Computed values

r²SCAN+rVV10 gives a freestanding (111)-oriented ZrO₂ thin film 8 cation layers thick, cut from the ferroelectric orthorhombic Pca2_1 phase (P along c, adsorption of 1 OH⁻ on the P+ surface and 1 H⁺ on the P− surface per 46 Å²) (remark: not checked against measurements) a mean Bader charge of the cations in cation layer 1 from the face the polarization points toward of 2.65 e, a mean Bader charge of the cations in cation layer 2 from the face the polarization points toward of 2.68 e, a mean Bader charge of the cations in cation layer 3 from the face the polarization points toward of 2.68 e, a mean Bader charge of the cations in cation layer 4 from the face the polarization points toward of 2.68 e, a mean Bader charge of the cations in cation layer 5 from the face the polarization points toward of 2.68 e and a mean Bader charge of the cations in cation layer 6 from the face the polarization points toward of 2.68 e.
r²SCAN+rVV10 gives an isolated slab with 6 metal-atom layers built from bulk P42/nmc Hf₀.₅Zr₀.₅O₂ in the (001) orientation (planes indexed in a 3.6 × 3.6 × 5.2 Å lattice, alternating hafnium and zirconium planes, oxygen adatoms bound as peroxide at 1 per 26 Å² on each face) (remark: not checked against measurements) an avg. cation Bader charge, cation layer no. 1 from surface, avg. of both faces of 2.62 e, an avg. cation Bader charge, cation layer no. 2 from surface, avg. of both faces of 2.67 e and an avg. cation Bader charge, cation layer no. 3 from surface, avg. of both faces of 2.67 e.
r²SCAN+rVV10 gives a free-standing slab model of the anatase (I41/amd) TiO₂ (110) surface containing 8 cation layers (pristine surface) (remark: not checked against measurements) an avg. cation Bader charge, cation layer no. 1 from surface, avg. of both faces of 2.21 e, an avg. cation Bader charge, cation layer no. 2 from surface, avg. of both faces of 2.28 e, an avg. cation Bader charge, cation layer no. 3 from surface, avg. of both faces of 2.35 e and an avg. cation Bader charge, cation layer no. 4 from surface, avg. of both faces of 2.34 e.
r²SCAN+rVV10 predicts that an unsupported 5-cation-layer HfO₂ (1̄11) slab cleaved from the monoclinic P21/c phase (NH groups replacing surface oxygen one for one, 2 per 44 Å² on each face) (remark: not checked against measurements) has an avg. cation Bader charge, cation layer no. 1 from surface, avg. of both faces of 2.58 e, an avg. cation Bader charge, cation layer no. 2 from surface, avg. of both faces of 2.65 e and an avg. cation Bader charge, cation layer no. 3 from surface, avg. of both faces of 2.65 e.
r²SCAN+rVV10 gives the 6-cation-layer α-Al₂O₃(112̄0) slab (corundum, R3̄c) in vacuum (Miller indices refer to a 4.8 × 4.8 × 13.0 Å cell, 2 O per 36 Å² cell on each surface replaced by 2 F each) (remark: not checked against measurements) an avg. cation Bader charge, cation layer no. 1 from surface, avg. of both faces of 2.53 e, an avg. cation Bader charge, cation layer no. 2 from surface, avg. of both faces of 2.52 e and an avg. cation Bader charge, cation layer no. 3 from surface, avg. of both faces of 2.52 e.
r²SCAN+rVV10 gives an unsupported 12-cation-layer slab model of the (110) surface of cubic fluorite CeO₂ (Fm-3m) (pristine surface) (remark: not checked against measurements) an avg. cation Bader charge, cation layer no. 1 from surface, avg. of both faces of 2.31 e, an avg. cation Bader charge, cation layer no. 2 from surface, avg. of both faces of 2.38 e, an avg. cation Bader charge, cation layer no. 3 from surface, avg. of both faces of 2.38 e, an avg. cation Bader charge, cation layer no. 4 from surface, avg. of both faces of 2.38 e, an avg. cation Bader charge, cation layer no. 5 from surface, avg. of both faces of 2.38 e and an avg. cation Bader charge, cation layer no. 6 from surface, avg. of both faces of 2.38 e.
r²SCAN+rVV10 gives an unsupported GaN(110) film (NaCl structure, Fm-3m, 16 cation layers) (pristine surface) (remark: not checked against measurements) an avg. cation Bader charge, cation layer no. 1 from surface, avg. of both faces of 1.51 e, an avg. cation Bader charge, cation layer no. 2 from surface, avg. of both faces of 1.59 e, an avg. cation Bader charge, cation layer no. 3 from surface, avg. of both faces of 1.60 e, an avg. cation Bader charge, cation layer no. 4 from surface, avg. of both faces of 1.65 e, an avg. cation Bader charge, cation layer no. 5 from surface, avg. of both faces of 1.73 e and an avg. cation Bader charge, cation layer no. 6 from surface, avg. of both faces of 1.74 e.